First-principles data

crystal & symmetry & case & theory & remark & result \\
\hline
WMoSe$_{3}$Te & #10 & - & MACE-MPA-0+D3(BJ) (machine-learned potential) & - & bulk modulus B$_{0}$ 58 GPa \\
Y3TlZnP4 & P-43m & neutral Y vacancy, 36-atom cell, from the pure elements & GGA-PBEsol & doubtful: it includes the strain energy of another functional's geometry & energy of formation 6.5 eV \\